1. MgTi3N4 (Pm-3m): r2SCAN, from the Fermi surface mean plasma frequency 5.61 eV
2. Rh4Si3As (Pm): r2SCAN, from the Fermi surface mean plasma frequency 3.40 eV
3. δ-Ni2Al3: r2SCAN, from the Fermi surface mean plasma frequency 5.36 eV
4. Mg2Ni2Ge (Immm): r2SCAN, from the Fermi surface mean plasma frequency 5.47 eV
5. Ca2Ta15O32 (R-3): r2SCAN, from the Fermi surface mean plasma frequency 0.58 eV
6. ZrRuSi (P-62m): r2SCAN, from the Fermi surface mean plasma frequency 4.06 eV
7. Ti5Ge3 (P63/mcm): r2SCAN, from the Fermi surface mean plasma frequency 2.41 eV
8. Hf2Pd3Hg (P4mm): r2SCAN, from the Fermi surface mean plasma frequency 3.59 eV
9. NbSe3 (P21/m): r2SCAN+rVV10, from the Fermi surface mean plasma frequency 1.74 eV [experimental value: plasma energy = 1.15 eV (along chain direction)]
10. ZrGeTe (P4/nmm): r2SCAN+D4, from the Fermi surface mean plasma frequency 3.31 eV
11. famatinite-type Cu3SbSe4: r2SCAN, from the Fermi surface mean plasma frequency 1.77 eV
12. Li2ZnSi (P63/mmc): r2SCAN, from the Fermi surface mean plasma frequency 2.95 eV